1. cleavage of the Si–O bond of Si(CH3)2(OH)–OSiH3, a molecular model of a low-κ organosilicate dielectric, by a pair of HF molecules in water, 3 additional explicit water molecules, 1 M preassociated etchant, direct pathway without an adduct, not the lowest pathway found: ωB97M-V/C-PCM//B3LYP-D4 (remark: this method missed its lab check) ΔG‡(25 °C, largest rise from reactants or any earlier minimum) 84.8 kJ mol⁻¹
2. NH3-promoted aqueous-phase hydrolysis of the Si-Ge linkage in the Si(GeH3)3-GeH3 cluster representing SiGe, 1 M etchant, 3 more waters treated explicitly, associative channel: ωB97M-V/C-PCM//B3LYP-D4 (remark: this method missed its lab check; ωB97M-V's barriers for Ge and SiGe are far above those from measured etch rates) ΔG‡(25 °C, largest rise from reactants or any earlier minimum) 89.9 kJ mol⁻¹, log10 of the per-bond transition state theory rate in s⁻¹ at 25 °C in 1 M etchant -3.0
3. the aqueous cleavage of the Si-N bond of SiF3-N(SiH3)2 (a cluster model of silicon nitride) by F⁻, 6 further explicit waters, etchant at 1 mol/L, associative path: ωB97M-V/C-PCM//B3LYP-D4 (remark: this method missed its lab check; ωB97M-V's Si-N barriers are far below those from measured etch rates) ΔG‡(25 °C, largest rise from reactants or any earlier minimum) 44.6 kJ mol⁻¹, log10 of the per-bond transition state theory rate in s⁻¹ at 25 °C in 1 M etchant 5.0
4. cleavage of the Cd–S bond by HF in water for the Cd(OH)(H2O)2-SH cluster model of CdS, 1 M etchant, 3 more waters treated explicitly, direct channel with no intermediate adduct, distinct from the lowest-lying path found: ωB97M-V/SMD//B3LYP-D4 (remark: this method missed its lab check; the metal has fewer neighbors than in many solids, so may react far more easily than its film; the metal may hold too few waters; ωB97M-V's barriers on metals are below measured ones) ΔG‡(25 °C, largest rise from reactants or any earlier minimum) 67.3 kJ mol⁻¹
5. Si–O bond cleavage in SiF3-OSi(OH)3 (SiO2 cluster model) by acetic acid in aqueous solution, 3 additional explicit water molecules, 1 M etchant, associative pathway, not the lowest path found: PBE0-D3(BJ)/SMD//B3LYP-D4 (remark: this method missed its lab check) ΔG‡(25 °C, largest rise from reactants or any earlier minimum) 58.5 kJ mol⁻¹
6. Zr(OH)3-NH2 + H3PO4 reaction in water (Zr–N cleavage, cluster model of an oxidized Zr nitride surface), with 3 more explicit water molecules and 1 mol dm⁻³ etchant, entering group attaches to the metal first, not the most favourable route found: r²SCAN-D4/SMD//B3LYP-D4 (remark: this method missed its lab check; the metal has fewer neighbors than in many solids, so may react far more easily than its film; the metal may hold too few waters; ωB97M-V's barriers on metals are below measured ones) ΔG‡(25 °C, largest rise from reactants or any earlier minimum) 56.5 kJ mol⁻¹
7. acidic Hf–N hydrolysis of Hf(OH)3-NHHf(OH)3 (oxidized Hf nitride surface cluster) with H3O⁺(aq), hydrolytic pathway, 1 M etchant, 3 added explicit waters: LC-ωPBE-D3(BJ)/SMD//B3LYP-D4 (remark: this method missed its lab check; the vibrations don't confirm a saddle; the metal has fewer neighbors than in many solids, so may react far more easily than its film; the metal may hold too few waters; ωB97M-V's barriers on metals are below measured ones; forms with a further bridge, which can be much lower, were left out) ΔG‡(25 °C, largest rise from reactants or any earlier minimum) 57.2 kJ mol⁻¹, log10 of the per-bond transition state theory rate in s⁻¹ at 25 °C in 1 M etchant 2.8
8. the aqueous cleavage of the In-N bond of In(NH2)2(NH3)-NHIn(NH2)2(NH3) (a cluster model of InN) by HCl, 3 further explicit waters, etchant at 1 mol/L, its parts already together, a path on which the metal first binds the new group: LC-ωPBE-D3(BJ)/SMD//B3LYP-D4 (remark: this method missed its lab check; the metal has fewer neighbors than in many solids, so may react far more easily than its film; the metal may hold too few waters; ωB97M-V's barriers on metals are below measured ones; forms with a further bridge, which can be much lower, were left out) ΔG‡(25 °C, largest rise from reactants or any earlier minimum) 70.8 kJ mol⁻¹, log10(k_Eyring/s⁻¹) per bond at 25 °C with 1 mol/L pre-associated etchant 0.4